Within PBEsol+U, Zn$_2$SeO (space group P-4m2, #115) is found to have a mean electron effective mass of 0.13 electron masses.
Within DFT-r2SCAN, KFeSe$_2$ (space group C2/c, #15) (+1.5% biaxial strain in the (001) plane) is found to have a mean electron effective mass of 3.26 electron masses.